[DFT (r2SCAN)] (2 1 0) orthorhombic TiIrGe surface in Pnma, No. 62: work function = 4.57 eV
[DFT (r2SCAN)] monoclinic Ba2AuTaO6 in P21/m, No. 11: calculated least direct gap = 0.92 eV
[DFT (r2SCAN)] (1 1 0) chalcopyrite cadmium germanium phosphide surface: ionization potential = 5.59 eV
[Boltzmann equation in PET-OMat, on a structure that the potential relaxed and DFT didn't] triclinic AgTiF6 in P-1, No. 2, temperature: 300: mean width of the phonons, as a share of their frequency, at 300 K by the Boltzmann equation in a learned potential = 8.51 %
[DFT (r2SCAN)] (0 0 1) orthorhombic Y7Ru2Te2 surface in Imm2, No. 44: surface energy = 0.88 J/m²
[DFT (r2SCAN)] Na3Ca2Cl7 in Cmc21, (100) surface: ionization potential = 7.36 eV
[DFT (r2SCAN)] monoclinic Zr8C3O2 in C2/m, No. 12: resistivity at 300 K of a square wire 8 nm wide in r2SCAN, with any correction for spin-orbit coupling = 76.9 μΩ cm, Drude lifetime of the electrons at 300 K in r2SCAN, with any correction for spin-orbit coupling = 8.7 fs, phonon-limited resistivity at 77 K by Ziman's formula in r2SCAN, with any correction for spin-orbit coupling = 10.81 μΩ cm, plasma energy in r2SCAN, with any correction for spin-orbit coupling = 2.48 eV, rise of the phonon-limited resistivity with temperature at 300 K = 0.400 % per K, ratio of the highest to the lowest resistivity by direction in r2SCAN, with any correction for spin-orbit coupling = 2.38
[an optimally tuned hybrid (PBE-based, with a spin-orbit correction)] NaBeSb in P63/mmc: calculated excess of the least direct gap over the band gap, by the optimally tuned hybrid = 0.75 eV